Computed values

According to r2SCAN+rVV10, the reaction Si-H + H2O → Si-OH + H2 of one molecule with one Si-H bond in hydrogenated amorphous silicon, with 10% H (modelled as H12Si108) (at one 1.5 Å bond picked for a low transition state, with the attacked Si bonded to H at 1.50, Si at 2.32, Si at 2.37 and Si at 2.38 Å, and the leaving H to 1 Si, in the product) (remark: a learned potential made the glass) has a Si(attacked)–O(molecule) distance of 1.67 Å. At the r2SCAN+rVV10 level, the reaction Si-CH3 + H2O → Si-OH + CH4 of one molecule with one Si-CH3 bond in low-k organosilicate glass (SiCOH) with a 1:3 CH3:Si ratio (Si₃₀C₁₀O₅₅H₃₀ supercell) (at one 1.83 Å bond picked as typical, with the attacked Si bonded to O at 1.61, O at 1.63, O at 1.65 and C at 1.83 Å, and the leaving C to 3 H and 1 Si at angles of 110°, 111° and 112° to the bond, in the product) (remark: the glass is a bond-switching model) shows a Si(attacked)–O(molecule) distance of 1.62 Å. At the r2SCAN+rVV10 level, the reaction Si-H + H2O → Si-OH + H2 of one molecule with one Si-H bond in a-SiC:H with 42 at.% H (modeled as Si₄₀C₄₄H₆₀) (at one 1.49 Å bond picked for a low transition state, with the attacked Si bonded to H at 1.49, C at 1.86, C at 1.90 and C at 1.92 Å, and the leaving H to 1 Si, in the product) (remark: the glass is a bond-switching model) shows a Si(attacked)–O(molecule) distance of 1.65 Å. According to r2SCAN+rVV10, the reaction Si-CH3 + H2O → Si-OH + CH4 of one molecule with one Si-CH3 bond in organosilicate glass (SiCOH) with one methyl group to each Si (modelled as Si22C22O33H66) (at one 1.84 Å bond picked as typical, with the attacked Si bonded to 3 O and 1 C, and the leaving C to 3 H and 1 Si at angles of 109°, 112° and 112° to the bond, in the product) (remark: the glass is a bond-switching model) has a Si(attacked)–O(molecule) distance of 1.63 Å. At the r2SCAN+rVV10 level, the reaction Si-F + H2O → Si-OH + HF of one molecule with one Si-F bond in fluorosilicate glass (SiOF) with 7% F (modelled as Si36F8O68) (at one 1.58 Å bond picked as typical, with the attacked Si bonded to F at 1.58, O at 1.60, O at 1.62 and O at 1.62 Å, and the leaving F to 1 Si, in the product) (remark: the glass is a bond-switching model) shows a Si(attacked)–O(molecule) distance of 1.61 Å. At the r2SCAN+rVV10 level, the reaction Si-H + H2O → Si-OH + H2 of one molecule with one Si-H bond in silicon-rich hydrogenated amorphous silicon nitride (SiN:H) with 13% H (modelled as Si52N56H16) (at one 1.48 Å bond picked as typical, with the attacked Si bonded to 1 H, 2 N and 1 Si, and the leaving H to 1 Si, in the product) (remark: the glass is a bond-switching model) shows a Si(attacked)–O(molecule) distance of 1.64 Å. According to r2SCAN+rVV10, the reaction Si-CH3 + H2O → Si-OH + CH4 of one molecule with one Si-CH3 bond in hydrogenated a-SiCN containing 39 atom % H (Si₃₆N₂₂C₂₈H₅₄ supercell) (product geometry, one site chosen for a low TS energy (before reaction: bond length 1.87 Å, Si under attack bound to 2 N and 2 C, departing C bound to 3 H and 1 Si at 109°, 110° and 114° from the bond)) (remark: the glass is a bond-switching model) has a Si(attacked)–O(molecule) distance of 1.67 Å. According to r2SCAN+rVV10, the reaction Si-H + H2O → Si-OH + H2 of one molecule with one Si-H bond in amorphous silicon nitride with 20 at.% incorporated H (SiN:H, simulated as Si₄₄N₆₂H₂₆) (at one 1.47 Å bond picked as typical, with the attacked Si bonded to 1 H and 3 N, and the leaving H to 1 Si, in the product) (remark: the glass is a bond-switching model) has a Si(attacked)–O(molecule) distance of 1.64 Å.